DFT results

Crystal, Case, Theory, Bond length from Sr to the ligand's sulfuryl O [Å], Shortest strontium–water bond length [Å], Length of the longest strontium–water bond [Å]
[Sr(SO4)(H2O)7] in water, "dodecahedral, singlet, ligand bound by 1 sulfuryl O; ligand, in any protonation state: sulfate", B3LYP-D4/C-PCM with no outer waters, 2.629, 2.586, 2.702